Within r2SCAN, Mo-for-Co substitution at the coincidence-site-lattice interface of CoSi2(111) (Si-terminated) and Ru(0001) (one solute atom per 0.86 nm², with Ru strained 2% and 2% to fit a 7:13 surface-cell match at 5.2° rotation) (remark: not checked against measurements; an idealized interface, with no sites tried inside the Ru; the conductor would break within itself first) is found to have a free-surface segregation energy from its most stable form, off the lattice sites beside an empty Co site, in bulk CoSi2 (negative if bound) (solute on the CoSi2 fracture surface) of -0.78 eV.
Within r2SCAN+rVV10, ferroelectric orthorhombic (Pca2_1) Hf0.5Zr0.5O2(001) sandwiched between RuAl(110) electrodes under short-circuit conditions (8 cation planes thick, ordered alloy, CsCl-type RuAl strained to fit the film, abrupt single-domain model, polarization counted from cubic fluorite, with 1 O removed for each outermost cation at its top interface, polarized away from the top interface) (remark: not checked against measurements) is found to have a Pz(film center)/Pz(bulk) of 103 %.
the second transition state in the aqueous cleavage of the Ge-O bond of GeF3-OSi(OH)3 (a cluster model of a silicate of Ge) by H3PO4 (3 further explicit waters, etchant at 1 mol/L, associative path; at this point: H transfer) was studied in ωB97M-V/SMD//B3LYP-D4, where its Wiberg bond index of the Ge–O bond to the leaving group equals 0.75, its IAO-derived charge of the germanium center equals 1.92 e and its q_IAO(leaving O) equals -0.97 e.
the elementary step *PH → *H + *P on the Al-terminated (100) surface of NiAl was studied in harmonic transition-state theory on optB88-vdW//rev-vdW-DF2 (remark: the same calculation in rev-vdW-DF2 missed its lab check on barriers), where its log10 of the forward rate constant in s⁻¹ at 200 °C equals 5.5, its log10 of the forward rate constant in s⁻¹ at 300 °C equals 6.8, its log10 of the forward rate constant in s⁻¹ at 400 °C equals 7.7 and its 300 °C reverse rate constant per site at unit coverages, log10(k/s⁻¹) equals 0.5.
S bound to the Mo vacancy in orthorhombic molybdenum mononitride (#62) (S coordinated by 5 Mo and 4 N, host N displaced from the lattice sites) was studied in r2SCAN, where its nearest S–Mo separation equals 2.30 Å, its nearest S–N separation equals 2.74 Å, its distance from S to the nearest ideal N lattice site (vacant) equals 0.25 Å and its off-centre distance of S from the nearest Mo vacancy site equals 1.9 Å.
The band of the C-C stretch of CH bonded to two C and Hf (mixed with the bend of CH bonded to two C and Hf; C-C stretch of CH3 bonded to C; the higher in wavenumber of 2 such; one mode per cell) at the reacting site after the step O-H* + Hf(MeCp)2Me(OMe) → O-Hf(MeCp)Me(OMe)* + MeCpH on α-cristobalite SiO2(101) with 4.9 single silanols per nm² (1.6 nm² cell) was studied in rev-vdW-DF2 (remark: not checked against measurements; the product may have lower forms), where its absolute IR intensity A per cell (E-field perpendicular to the surface) equals 2.3 km/mol.
Within RPBE ΔSCF on r2SCAN+rVV10 geometries, a C atom (in CH3Zn; bonded to 3 H and Zn) of reacted ZnMe2 (split into CH3Zn (on Co) and CH3 (on Co)) on pristine Co(0001) (adsorbed at an areal density of 1.19/nm²) (remark: its lab check passed, but had no case like this; other products may be lower; the hole is probably overscreened in this small cell; a charge-transfer final state, so the main line may lie higher) is found to have a C 1s core-level binding energy (CLBE, Fermi-level reference, aligned to one measured peak) of 283.17 eV.
Within DD-PBE0 on HSE06 geometries, Ca on Al's site next to Ca on Al's site in wurtzite AlN (P63mc) (charge +1, spin 3/2, about C1 symmetry, nucleus: Al with 4 N at 1.86 to 1.90 Å, 3.92 Å from the atom with the most spin) (remark: the ground state is unsure) is found to have an aluminum-27 nuclear quadrupole coupling eQV_zz/h of 6.51 MHz and a Voronoi atomic spin population ρ of -0.004 electrons.
Within HSEsol, Mg on Al's site next to Mg on Al's site in θ-Al2O3 (C2/m) (in its lowest form at each charge) (remark: the supercell may bias an open shell's anisotropy; not checked against measurements) is found to have a lowest eigenvalue of the elastic dipole tensor in charge state 0 (positive for lattice expansion) of 10.9 eV, a second-largest principal component of the elastic dipole tensor for charge state 0 (positive if the defect expands the lattice) of 15.1 eV and a maximum eigenvalue of the elastic dipole tensor Pij for q = 0 (positive = expansive) of 20.0 eV.
the product complex of the gas-phase ligand exchange Pt(CH3)2(CO)2 + AlH3 → PtH(CH3)(CO)2 + AlH2(CH3) (singlet) was studied in r2SCAN-D4//ωB97X-D3(BJ) (remark: not checked against measurements), where its ΔH_298 with respect to the isolated reactants equals -91.0 kJ/mol.
Within HSE06 on r2SCAN+rVV10 geometries, polar Pca2₁ HfO2 containing La on 6.25% of cation sites together with compensating O-site vacancies on 1.56% of O sites (epitaxial constraint: polar phase (001), biaxial strain 0%, orientation of lowest energy for this phase, 1 SQS, Hf30La2O63) (remark: not checked against measurements) is found to have a calculated bandgap energy (counting any defect levels) of 5.05 eV.
Within r2SCAN on HSE06 geometries, Cd on Si's site in β-Si3N4 (P63/m) (charge 0, spin 1, about Cs symmetry, nucleus: N with 2 Si at 1.73 Å and 1 Cd at 2.10 Å, with the most spin) (remark: in a test radical the isotropic part was over 25% off the all-electron value) is found to have a ¹⁴N Fermi contact hyperfine constant of 22.6 MHz and a ¹⁴N dipolar HFCC A_dip (A∥ = A_iso + 2A_dip) of 17.0 MHz.
Within PBE0-D3(BJ)/SMD//B3LYP-D4, the aqueous cleavage of the Al-N bond of AlCl2(H2O)-NHAl(OH)2(H2O) (a cluster model of AlN) by HF with H3O⁺ (3 further explicit waters, etchant at 1 mol/L, its parts already together, a path on which the metal first binds the new group) (remark: this method missed its lab check; includes the metal's uptake of water; the metal may hold too few waters; forms with a further bridge, which can be much lower, were left out) is found to have a Gibbs energy change ΔG for forming the prereaction complex from the separated reactants at 25 °C of -53.9 kJ/mol, a G_rel of the 1st TS (forming Al–F bond, 25 °C, zero at separated reactants) of -28.2 kJ/mol, a G_rel of the intermediate after coordination of a new non-water ligand to the metal and before bond cleavage (25 °C, reference: separated reactants) of -65.2 kJ/mol, a Gibbs free energy change ΔG on going from the separated reactants to the second TS (Al–N scission) at 25 °C of -11.9 kJ/mol and a G_rel of the product complex (25 °C, reference: infinitely separated reactants) of -123.4 kJ/mol.
Within HSE06, aluminum on the yttrium site (Al_Y) in cubic yttrium(III) oxide (#206) (Y sublattice position coordinated by 6 O atoms, mean separation 2.28 Å, total spin magnetization 1 μB (charge state +1), 0 μB (charge state 0)) is found to have a charge-state transition level (0/+) referenced to the VBM of 0.87 eV and a donor ionization energy (0/+) of 4.79 eV.
Within LAK ΔSCF on r2SCAN geometries, an O atom (neighbours Ga at 1.92 Å (which has 6 O), In at 2.19 Å (5 O), In at 2.22 Å (6 O), In at 2.27 Å (6 O); 3.49 Å from the defect) at an O vacancy holding one H (charge +1; as H on metal; the missing O was bonded to 2 In and 2 Ga; nearest metals In at 1.9 Å, Ga at 2.0 Å, In at 2.1 Å, Ga at 2.9 Å and Ga at 3.6 Å) in non-crystalline In-Ga oxide of metal composition In:Ga = 2:1 (remark: not checked against measurements; a learned potential made the glass; includes a lasting rearrangement of the glass; without the cell's charged background, about 0.2 eV higher per unit of positive charge) is found to have an O 1s core-level shift (CLS) from the mean O binding energy in the pristine film of -0.45 eV.
Within r2SCAN, Al on Zn's site in Zn4SeS3 (P-43m) (an ordered alloy) is found to have a r_min(Al–S), charge state q = +1 of 2.28 Å and an off-centre displacement of the Al atom at charge +1 of 0.02 Å.
Within DD-r2SCAN, carbon on the oxygen site (C_O) in hexagonal lanthanum(III) oxide (total magnetization (μB): 1 for q = +1, 2 for q = 0, metastable minimum for q = +1) (remark: one charge is never the lowest (negative U); a lower electronic state was found; the host also self-traps holes; such values missed their lab check) is found to have a vertical luminescence energy for valence-band hole capture, initial defect charge 0 of 1.52 eV and an E_abs for hole photoemission to the valence band from q = +1 (vertical) of 3.10 eV.
Within RPBE at r2SCAN's lattice, Ge on Zr's site next to Si on Zr's site in monoclinic ZrO2 (P21/c) (charge -2, C1 symmetry, local vibrational mode: the 2nd highest of 3) (remark: its lab check passed, but had no case like this; the structure may be metastable in r2SCAN) is found to have an ω_harm of 876 cm^-1.
Within HSE06 ΔSCF on r2SCAN geometries, a Zn atom (neighbours O at 1.89, 1.90, 2.07 and 2.12 Å; nearest metal Zn at 2.89 Å; 2.42 Å from the defect) at interstitial H (charge +1; as a hydroxyl; nearest metals Zn at 2.4 Å, Zn at 2.5 Å, In at 2.7 Å, In at 2.7 Å and Zn at 3.0 Å) in amorphous In-Zn oxide (In:Zn = 1:2) (remark: not checked against measurements; a learned potential made the glass; without the cell's charged background, about 0.2 eV higher per unit of positive charge) is found to have a Zn 2p core-level shift (CLS) from the mean Zn binding energy in the pristine film of 0.52 eV.
Within HSE06 on r2SCAN geometries, an O atom (bonded to 4 Zn; 3.51 Å from the defect) at an O vacancy holding one H (charge -1; as H on metal; the missing O was bonded to 1 In and 2 Zn; nearest metals Zn at 1.6 Å, Zn at 1.8 Å, In at 1.8 Å, In at 2.8 Å and Zn at 2.8 Å) in amorphous mixed oxide of indium, gallium and zinc in the atomic proportions 1:1:4 (remark: such values missed their lab check; a learned potential made the glass; metals trap two of the electrons, and in HSE06 such forms are almost never as stable as charge +1) is found to have a C_Q (e²qQ/h) of ¹⁷O of 0.95 MHz.
A beryllium–vacancy defect pair (Be_Ga–V_N) in wurtzite gallium(III) nitride (charge 0, atom: N with 1 Be at 1.70 Å and 3 Ga at 1.95 to 1.97 Å, 1.7 Å from the defect) was studied in PBEsol ΔSCF on r2SCAN geometries (remark: such values missed their lab check), where its EB(N 1s) − EB(N 1s, perfect crystal) equals -0.24 eV.
a single Pd adatom at a close-packed step of Rh(100) was studied in transition-state theory on r2SCAN+rVV10 with PBEsol's prefactor (remark: this method missed its lab check on barriers; the program warned about an electronic state; the slab's magnetism may be an artefact), where its terrace site-to-site jump frequency per path at 25 °C equals 0.042 s⁻¹, its terrace site-to-site jump frequency per path at 100 °C equals 25 s⁻¹, its terrace site-to-site jump frequency per path at 250 °C equals 38000 s⁻¹ and its terrace site-to-site jump frequency per path at 400 °C equals 2.2e+06 s⁻¹.
a 6-atom Al cluster on the bare TaC(100) surface (lowest-energy structure found, unreacted with the surface) was studied in PBEsol (remark: the same calculation in r2SCAN+rVV10 missed its lab check), where its Eb/n relative to isolated adatoms (positive = attractive) equals 0.36 eV, its formation energy per metal atom (reference: bulk metal) equals 0.07 eV, its per-atom atomisation energy of the adsorbed cluster into gas-phase atoms, leaving the clean slab equals 3.74 eV, its fragmentation energy into adsorbed clusters of 4 and 2 atoms equals 0.23 eV and its fragmentation energy into adsorbed clusters of 3 and 3 atoms equals 0.47 eV.
the reactant complex of the gas-phase ligand exchange PtH(MeCp)(CH3)2 + BH3 → PtH2(MeCp)(CH3) + BH2CH3 (2S+1 = 1) was studied in ωB97M-V//ωB97X-D3(BJ) (remark: not checked against measurements), where its ΔH_298 with respect to the isolated reactants equals -40.6 kJ/mol.